HSE gives Y on Hf's site next to interstitial Li in monoclinic HfO2 (P21/c) a total magnetisation (charge state +1) of 1 μ_B and a total magnetisation (charge state 0) of 0 μ_B.
HSE predicts that the hydrogen interstitial adjacent to a silicon-for-indium substitution in InP (indium(III) phosphide) has a total magnetisation (charge state +2) of 0 μ_B and a total magnetisation (charge state 0) of 0 μ_B.